1. tetragonal Cd₄TlP₃ (P4/mmm): r2SCAN ρ_calc 6.34 g/cm3, formation energy with respect to competing phases 94 meV/atom, cohesive energy per atom 2.11 eV atom⁻¹
2. orthorhombic GaGeP (Pmn2₁): r2SCAN ρ_calc 4.55 g/cm3, formation energy with respect to competing phases 22 meV/atom, cohesive energy per atom 3.70 eV atom⁻¹
3. orthorhombic SnGeS₂ (Pmn2₁): r2SCAN+rVV10 ρ_calc 4.67 g/cm3, formation energy with respect to competing phases 24 meV/atom, cohesive energy per atom 3.81 eV atom⁻¹
4. chalcopyrite silver gallium sulfide: r2SCAN+rVV10 ρ_calc 4.73 g/cm3, formation energy with respect to competing phases -61 meV/atom, cohesive energy per atom 3.71 eV atom⁻¹; vs experimental value: density = 4.702 g/cm³ (298 K)
5. orthorhombic KZnGaCl₄ (Pnma): r2SCAN ρ_calc 2.57 g/cm3, formation energy with respect to competing phases 62 meV/atom, cohesive energy per atom 2.95 eV atom⁻¹
6. triclinic KBa₄Nb₃S₁₂ (P1): r2SCAN+rVV10 ρ_calc 3.38 g/cm3, formation energy with respect to competing phases 31 meV/atom, cohesive energy per atom 5.07 eV atom⁻¹
7. tetragonal TiNbAu (P4/nmm): r2SCAN ρ_calc 10.85 g/cm3, formation energy with respect to competing phases 8 meV/atom, cohesive energy per atom 5.16 eV atom⁻¹, density of states at the Fermi energy 0.87 per eV per atom
8. tetragonal MgIn₂SnAs₄ (I-42m): r2SCAN+rVV10 ρ_calc 5.03 g/cm3, formation energy with respect to competing phases 0 meV/atom, cohesive energy per atom 3.23 eV atom⁻¹
9. tetragonal Ba₂H₂ICl (P4mm): r2SCAN+rVV10 ρ_calc 4.58 g/cm3, formation energy with respect to competing phases 29 meV/atom, cohesive energy per atom 3.64 eV atom⁻¹
10. orthorhombic BaAuGe (Imm2): PBEsol ρ_calc 9.09 g/cm3, density of states at the Fermi energy 0.24 per eV per atom
11. tetragonal NOClF₄ (I4/m): r2SCAN+D4 ρ_calc 2.41 g/cm3, formation energy with respect to competing phases 5 meV/atom
12. K2Sr2Pt (P-3m1): r2SCAN ρ_calc 2.89 g/cm3, formation energy with respect to competing phases 37 meV/atom, cohesive energy per atom 2.58 eV atom⁻¹, density of states at the Fermi energy 0.51 per eV per atom